First-principles data

Ge2BiSb3Te8 [Pm], neutral Ge interstitial, 28-atom cell, from the pure elements by AM05 (remark: doubtful: it includes the strain energy of another functional's geometry) → ΔEf 1.3 eV
ordered In₀.₈Al₀.₂P [Cm, monoclinic], neutral vacancy on the phosphorus sublattice (VP) (site 3 of 5), 30-site supercell, all Δμ = 0 relative to the elemental phases by DFT-PBEsol → ΔEf 2.4 eV
Heusler Ni₂MnSi, neutral vacancy on the nickel sublattice (VNi), 32-site supercell, all Δμ = 0 relative to the elemental phases by PET-OMat-S (machine-learned potential) → ΔEf 0.9 eV
yttrium vanadate [I4₁/amd, tetragonal], neutral vacancy on the yttrium sublattice (v_Y), 36-site supercell, all Δμ = 0 relative to the elemental phases by DFT-r2SCAN → ΔEf 17.0 eV
InAl₃N₃P [Cm, monoclinic], neutral native nitrogen interstitial (Nᵢ), 24-site supercell, all Δμ = 0 relative to the elemental phases by PET-MAD-S 1.6 (machine-learned potential) → ΔEf 1.4 eV
Na2ClBr [R-3m], neutral Na vacancy, 28-atom cell, from the pure elements by DFT-PBE (remark: doubtful: it includes the strain energy of another functional's geometry) → ΔEf 4.2 eV
tungsten(IV) sulfide [P6₃/mmc, hexagonal], neutral interstitial lithium atom (Liᵢ), in the tungsten-rich limit, using a cell of 24 atoms by DFT (LDA) (remark: doubtful: it includes the strain energy of another functional's geometry) → ΔEf -0.3 eV
ordered Ga₀.₇₅Al₀.₂₅P₀.₅As₀.₅ [R3m, rhombohedral], neutral arsenic antisite on the phosphorus site (AsP) (site 2 of 2), 32-site supercell, all Δμ = 0 relative to the elemental phases by DFT-PBEsol (remark: doubtful) → ΔEf 0.2 eV
ordered Ga₀.₇₅Al₀.₂₅P [P4̄m2, tetragonal], neutral phosphorus antisite on the gallium site (PGa) (site 2 of 2), 32-site supercell, all Δμ = 0 relative to the elemental phases by DFT-r2SCAN (remark: doubtful: it includes the strain energy of another functional's geometry) → ΔEf 3.1 eV
AlBSb₂ [R3m, rhombohedral], neutral boron antisite on the aluminum site (BAl), 28-site supercell, all Δμ = 0 relative to the elemental phases by DFT-PBE (remark: doubtful: it includes the strain energy of another functional's geometry) → ΔEf 0.8 eV
Li₄Cd₂PbSn [R3̄m, rhombohedral], neutral vacancy on the lithium sublattice (VLi) (14-fold site), 32-site supercell, all Δμ = 0 relative to the elemental phases by DFT-PBE (remark: doubtful) → ΔEf 1.0 eV
AuCoAs₂ [P3̄m1, trigonal], neutral gold antisite on the cobalt site (AuCo), 36-site supercell, all Δμ = 0 relative to the elemental phases by DFT-PBE → ΔEf 1.3 eV
FeSiAs [F4̄3m, cubic], neutral vacancy on the silicon sublattice (VSi), 24-site supercell, all Δμ = 0 relative to the elemental phases by DFT-PBEsol → ΔEf 1.3 eV
ordered Si₀.₂₅Ge₀.₇₅ [P6̄m2, hexagonal], neutral vacancy on the germanium sublattice (VGe) (site 1 of 3), in the silicon-rich limit, using a cell of 32 atoms by SevenNet-l3i5 (machine-learned potential) → ΔEf 1.5 eV
TiSnSe4 [P-3m1], neutral Se vacancy (next to 3 Ti), 24-atom cell, from the pure elements by DFT (LDA) (remark: doubtful: it includes the strain energy of another functional's geometry) → ΔEf 2.6 eV
CuAu-ordered GaSb₀.₅As₀.₅ [P4̄m2, tetragonal], neutral vacancy on the gallium sublattice (VGa), 32-site supercell, all Δμ = 0 relative to the elemental phases by revPBE (remark: doubtful: it includes the strain energy of another functional's geometry) → ΔEf 2.2 eV